DFT results

When the (001) surface of thenardite (Na2SO4) [Fddd] (6.2 Å film) is calculated with LDA, the ionization potential is 7.16 eV.

We ran LDA on the (100) surface of CsCrCl3 [C2/m] (18.6 Å film) (remark: not the ground state) and found that its ionization potential is 3.30 eV.

We ran LDA on the (0001) surface of geikielite (MgTiO3) [R-3] (13.9 Å film) and found that its ionization potential is 6.01 eV.

When a (11-20) slab of BiAgPI [R3m] (4.1 Å film) is calculated with GGA-PBEsol, the ionization potential is 4.55 eV.

When the (11-20) surface of Ga2AlNP2 [P3m1] (7.3 Å film) is calculated with GGA-PBEsol, the ionization potential is 5.55 eV.

When a (001) film of ZrSiO4 (about 13 Å thick, with S for the outermost O) is calculated with r2SCAN+D3(BJ)-ATM, the ionization potential is 6.22 eV.

We ran LAK on a sheet of MoSTe (remark: doubtful) and found that its ionization potential is 6.11 eV.

When a sheet of PbI2 [Cmce] (2 layers) is calculated with HSE06@PBE, the ionization potential is 6.66 eV.

When a (10-10) slab of AlGaInAs3 [P63mc] (7.1 Å film) is calculated with r²SCAN, the ionization potential is 5.13 eV.

We ran PBE+D3(BJ) on a (110) slab of SnRbCsBr6 [F-43m] (3.9 Å film) and found that its ionization potential is 6.17 eV.

We ran GGA-PBEsol on a (10-10) slab of wurtzite MgTe (4.0 Å film) and found that its ionization potential is 5.88 eV.

We ran r2SCAN+D3(BJ) on a sheet of GaTe [R3m] (1 layer) and found that its ionization potential is 5.57 eV. Measurements on GaTe (C2/m) find an ionisation energy of 4.95 eV.

When a sheet of MoWSe4 [Pmma] (1 layer) is calculated with r2SCAN+rVV10, the ionization potential is 5.42 eV.

When a (010) slab of orthorhombic PbCl2 (9.0 Å film) is calculated with WC, the ionization potential is 7.12 eV.

We ran LDA on a (010) slab of GaIn3Sb4 [Cm] (11.6 Å film) and found that its ionization potential is 4.70 eV.

When a (100) slab of In2BSb3 [Imm2] (8.4 Å film) is calculated with GGA-PBEsol, the ionization potential is 4.50 eV.

When the (001) surface of stishovite (SiO2) [P42/mnm] (8.1 Å film) is calculated with GGA-PBE, the ionization potential is 6.81 eV. Experimentally, SiO2 (amorphous) has an ionisation energy of 9.4 eV.

When a (010) slab of monoclinic HfO2 (7.7 Å film) is calculated with LDA, the ionization potential is 3.87 eV.

We ran r²SCAN on a sheet of MoWO6 [Pm] (1 layer) (remark: doubtful) and found that its ionization potential is 8.49 eV.

When a (001) slab of InI [Cmcm] (7.0 Å film) is calculated with GGA-PBEsol, the ionization potential is 5.25 eV.

When a (010) slab of baddeleyite-type NbNO (10.0 Å film) is calculated with r²SCAN, the ionization potential is 3.11 eV.

When the (100) surface of SnSi [Pmma] (10.5 Å film, hydrogen-capped) is calculated with HSE06, the ionization potential is 4.84 eV.

We ran PBE+D3(BJ) on a sheet of In6Se5S [Cm] (2 layers) (remark: doubtful) and found that its ionization potential is 5.74 eV.

We ran GGA-PBE on Sb_{Te} in a sheet of InTeI (12.5% Sb) (remark: doubtful) and found that its ionization potential is 5.81 eV.

When a sheet of MoWTe4 [Cm] (3 layers) is calculated with AM05 (remark: doubtful), the ionization potential is 4.72 eV.

We ran PBE0@PBE on the (11-20) surface of CdZnSSe [P3m1] (6.2 Å film) and found that its ionization potential is 7.06 eV.

We ran PBE+D3(BJ) on a sheet of SiS2 [P21/c] (3 layers) and found that its ionization potential is 6.44 eV.

We ran HSE06@PBE on a (11-20) slab of AlGaO3 [R3c] (9.9 Å film) and found that its ionization potential is 8.42 eV.

When the (010) surface of Ga4PAsSb2 [Cm] (6.2 Å film) is calculated with HSE06@PBE, the ionization potential is 5.17 eV.

When a sheet of Bi3SbTe6 [Cm] (2 layers) is calculated with PBEsol+D3, the ionization potential is 4.98 eV.

When the (100) surface of In2Al3As5 [I-4m2] (6.2 Å film) is calculated with GGA-PBEsol, the ionization potential is 5.07 eV.

We ran HSE06@PBE on a sheet of WMoSTe3 [Cm] (3 layers) (remark: doubtful) and found that its ionization potential is 5.17 eV.